Simulation summary

Crystal & Space group & Case & expt. & Theory & Remark & Result \\
\hline
orthorhombic Ni4SiB(2 1 0) surface & Pnma, #62 & spin-unpolarized & - & r²SCAN & - & E_vac − E_F 5.05 eV \\
rhombohedral ordered CsW3Br1.5Cl5.5(01-12) surface & R3, #146 & - & - & r²SCAN & perhaps lowered by a distortion & E_surf 0.09 J m⁻² \\
orthorhombic ScAlSi & Cmcm, #63 & spin-orbit: if heavy & - & r²SCAN & - & line resistivity at 8 nm linewidth and 300 K (square cross-section, r2SCAN with any spin-orbit coupling correction) 13.5 uOhm cm \\
cubic CdS (cadmium(II) sulfide) & F-43m, #216 & temperature: 300 & CdS (wurtzite, P63mc): thermal conductivity 0.16 W/(cm K) (298 K) & Boltzmann equation in PET-MAD, on a structure that the potential relaxed and DFT didn't & - & direction-averaged lattice thermal conductivity at 300 K from the phonon BTE with a machine-learning interatomic potential 13.66 W/(m·K); largest eigenvalue of the κ_l tensor at 300 K (MLIP + BTE) 13.66 W/(m·K); lattice thermal conductivity along the least conductive direction at 300 K (BTE, machine-learned potential) 13.66 W/(m·K); ratio of largest to smallest principal lattice thermal conductivity at 300 K from the phonon Boltzmann equation with a machine-learnt potential 1.00; MLIP-BTE average κ_lat at 300 K with no isotope scattering 14.34 W/(m·K); mean relative phonon linewidth at 300 K (BTE, machine-learning potential) 1.02 % \\
cubic Ag3PSe4 & P-43m, #215 & spin-unpolarized & - & r2SCAN+rVV10 & - & density 5.61 g/cm3; E_coh per atom 3.05 eV atom⁻¹; D(E_F) 0.108 per eV per atom \\
Ti2InN & P63/mmc & spin-orbit: if heavy & - & isotropic Eliashberg theory in r2SCAN & - & isotropic Eliashberg T_c (r2SCAN, SOC-corrected where applicable) 1.0 K \\
rhombohedral Ni4CuBe8 & R-3m, #166 & - & - & r²SCAN & - & total magnetic moment per atom 0.00 μ_B/atom \\
Cu4GeO4 & P42/nmc & - & - & r2SCAN+U & - & calculated energy band gap 1.26 eV \\